{"compound": "theta-CuGa2", "space_group": "P4/mmm", "system": "(001) surface, 11.5 Å film", "method": "DFT (LDA)", "surface energy [J/m²]": 1.2}
{"compound": "monoclinic I5La2 (0 1 0) surface", "space_group": "P21/m, #11", "system": "8.6 Å thin film", "method": "DFT-r2SCAN", "surface energy [J/m²]": 0.3}
{"compound": "monoclinic CuGaV2 (0 1 0) surface", "space_group": "P21/m, #11", "system": "9.4 Å thin film", "method": "DFT (LDA)", "remark": "doubtful: it includes the strain energy of another functional's geometry", "surface energy [J/m²]": 2.3}
{"compound": "Sr2PdIn2Sn4", "space_group": "I4/mmm", "system": "(101) surface, 11.4 Å film", "method": "vdW-DF-C09", "remark": "doubtful: it includes the strain energy of another functional's geometry", "surface energy [J/m²]": 0.7}
{"compound": "orthorhombic Pd2Si2Zr (0 1 0) surface", "space_group": "Cmc21, #36", "system": "16.8 Å thin film", "method": "DFT-HSE06", "remark": "doubtful: it includes the strain energy of another functional's geometry", "surface energy [J/m²]": 2.0}
{"compound": "monoclinic Al2NP (0 1 0) surface", "space_group": "Cm, #8", "system": "5.2 Å thin film", "method": "HISS", "remark": "doubtful: it includes the strain energy of another functional's geometry", "surface energy [J/m²]": 1.2}
{"compound": "hexagonal Al2AsInP2 (10-10) surface", "space_group": "P63mc, #186", "system": "3.5 Å thin film", "method": "PBEsol+D3", "remark": "doubtful: it includes the strain energy of another functional's geometry", "surface energy [J/m²]": 0.7}
{"compound": "hexagonal BiCo3La3 (0001) surface", "space_group": "P63/m, #176", "system": "6.3 Å thin film", "method": "DFT-PBEsol", "surface energy [J/m²]": 1.0}
{"compound": "tetragonal Hg3Se4Sn (1 0 0) surface", "space_group": "I-42m, #121", "system": "6.3 Å thin film", "method": "r2SCAN+D3(BJ)-ATM+SOC", "remark": "doubtful: it includes the strain energy of another functional's geometry", "surface energy [J/m²]": 0.3}
{"compound": "monoclinic Ga3Hf3Zn (1 0 0) surface", "space_group": "C2/m, #12", "system": "9.5 Å thin film", "method": "DFT-HSE06", "remark": "doubtful: it includes the strain energy of another functional's geometry", "surface energy [J/m²]": 1.9}
{"compound": "cubic Ag2AlY (1 1 0) surface", "space_group": "Fm-3m, #225", "system": "11.9 Å thin film", "method": "r2SCAN+rVV10", "remark": "doubtful: it includes the strain energy of another functional's geometry", "surface energy [J/m²]": 1.4}
{"compound": "Zr2Ti3RuN6", "space_group": "C2/m", "system": "(010) surface, 13.8 Å film", "method": "r2SCAN+D3(BJ)", "surface energy [J/m²]": 3.0}
{"compound": "CaPtAl", "space_group": "Pnma", "system": "(100) surface, 10.6 Å film", "method": "HSEsol", "remark": "doubtful: it includes the strain energy of another functional's geometry", "surface energy [J/m²]": 1.3}
{"compound": "orthorhombic ordered ZnS0.6Se0.4 (0 1 0) surface", "space_group": "Imm2, #44", "system": "9.7 Å thin film", "method": "DFT-HSE06", "remark": "doubtful: it includes the strain energy of another functional's geometry", "surface energy [J/m²]": 0.5}
{"compound": "tetragonal Al2CoRu2 (0 0 1) surface", "space_group": "I4/mmm, #139", "system": "14.0 Å thin film", "method": "DFT-PBEsol", "surface energy [J/m²]": 1.4}
{"compound": "ScZr8", "space_group": "I4/mmm", "system": "(001) surface, 8.8 Å film", "method": "MACE-MPA-0 (machine-learned potential)", "surface energy [J/m²]": 1.3}
{"compound": "hexagonal americium(III) chloride (0001) surface", "space_group": "P63/m, #176", "system": "8.2 Å thin film", "method": "PBEsol+U", "remark": "doubtful: it includes the strain energy of another functional's geometry", "surface energy [J/m²]": 0.2}
{"compound": "monoclinic Au4La3Sn2 (0 1 0) surface", "space_group": "C2/m, #12", "system": "4.7 Å thin film", "method": "HSE03", "remark": "doubtful: it includes the strain energy of another functional's geometry", "surface energy [J/m²]": 1.0}
{"compound": "CoGeTe", "space_group": "Pbca", "system": "(001) surface, 11.0 Å film", "method": "HISS+SOC", "remark": "doubtful: it includes the strain energy of another functional's geometry", "surface energy [J/m²]": 0.8}
{"compound": "AgZnInTe3", "space_group": "Cm", "system": "(010) surface, 6.7 Å film", "method": "vdW-DF3-opt1", "remark": "doubtful: it includes the strain energy of another functional's geometry", "surface energy [J/m²]": 0.4}
{"compound": "monoclinic AuSbSe3Sr (0 1 0) surface", "space_group": "P21/m, #11", "system": "6.0 Å thin film", "method": "rMS-RPBEl", "remark": "doubtful: it includes the strain energy of another functional's geometry", "surface energy [J/m²]": 0.3}
{"compound": "ZrNbRu2", "space_group": "Fm-3m", "system": "(110) surface, 6.7 Å film", "method": "DFT-PBEsol", "surface energy [J/m²]": 2.2}
{"compound": "trigonal Mo2P4TaW (11-20) surface", "space_group": "P3m1, #156", "system": "6.4 Å thin film", "method": "DFT-r2SCAN", "surface energy [J/m²]": 2.5}
{"compound": "tetragonal CaCo2NSi2 (1 0 0) surface", "space_group": "I4/mmm, #139", "system": "5.5 Å thin film", "method": "r2SCAN+rVV10", "surface energy [J/m²]": 2.2}
{"compound": "orthorhombic Al2As3B (0 1 0) surface", "space_group": "Imm2, #44", "system": "5.7 Å thin film", "method": "PET-OMat-S+D3(BJ) (machine-learned potential)", "surface energy [J/m²]": 1.2}
{"compound": "ThSi2-type yttrium disilicide (1 1 0) surface", "system": "13.8 Å thin film", "method": "HISS", "remark": "doubtful: it includes the strain energy of another functional's geometry", "surface energy [J/m²]": 0.8}
{"compound": "monoclinic MnO5Se2 (0 0 1) surface", "space_group": "C2/c, #15", "system": "7.6 Å thin film", "method": "DFT-HSE06", "surface energy [J/m²]": 0.2}
{"compound": "tetragonal AlMoSb (1 0 0) surface", "space_group": "I4mm, #107", "system": "5.2 Å thin film", "method": "DFT-HSE06", "remark": "doubtful: it includes the strain energy of another functional's geometry", "surface energy [J/m²]": 1.8}
{"compound": "Sc2Te3", "space_group": "R-3c", "system": "(0001) surface, 6.6 Å film", "method": "HISS+SOC", "remark": "doubtful: it includes the strain energy of another functional's geometry", "surface energy [J/m²]": 0.7}
{"compound": "Sr3Ca4", "space_group": "I4/mmm", "system": "(001) surface, 15.1 Å film", "method": "DFT-HSE06", "remark": "doubtful: it includes the strain energy of another functional's geometry", "surface energy [J/m²]": 0.3}
{"compound": "tetragonal AlCo2W (1 1 0) surface", "space_group": "P4/mmm, #123", "system": "3.8 Å thin film", "method": "DFT-PBEsol", "surface energy [J/m²]": 3.0}
{"compound": "Ni4AgAl5", "space_group": "P4/mmm", "system": "(110) surface, 8.1 Å film", "method": "DFT-PBEsol", "surface energy [J/m²]": 1.6}